Crystal  Symmetry  Case  Method  Computed band gap E_g [eV]
NdAuIn3  I4mm  on the lattice of NdCuIn3  GGA-PBEsol  0.00
TaW5  C2/m  -  HSE12s  0.00